First-principles data

formula; space group; method; remark; mixing energy relative to SnO2 and TiO2 in the I41/amd structure [meV atom⁻¹]
TiSn3O8; C222, orthorhombic; AM05; doubtful: it includes the strain energy of another functional's geometry; 15.74